DFT results

Calculations on a surface Hf atom (bonded to 6 O, and to O of the adsorbate; 1.8 Å below the adsorbate-free surface's top heavy atom) beside intact adsorbed H2O2 on surface-hydroxylated m-HfO2(-111) (2.3 OH_t and 2.3 OH_br per nm²) (adsorbed at an areal density of 0.76/nm²) with HSE06 ΔSCF on r2SCAN+rVV10 geometries (remark: its lab check passed, but had no case like this; its calibration, in a metal, may not carry over; less sure for a transition metal in a compound) yield a Hf 4f7/2 BE (vs. E_vac of the adsorbate-free surface, one-point calibration to experiment) of 21.44 eV.